First-principles data

Zr<sub>6</sub>NiSb<sub>2</sub> [P-62m] was studied in DFT (r2SCAN), where its g(E<sub>F</sub>) equals 0.73 per eV per atom.

YW<sub>3</sub>B<sub>4</sub> [Pmm2] was studied in DFT (r2SCAN), where its g(E<sub>F</sub>) equals 0.31 per eV per atom.

Mg<sub>12</sub>In<sub>6</sub>Ga [R-3] was studied in DFT (r2SCAN), where its g(E<sub>F</sub>) equals 0.41 per eV per atom.

Within DFT (r2SCAN), HfIrPt<sub>2</sub> [P4/mmm] is found to have a g(E<sub>F</sub>) of 0.64 per eV per atom.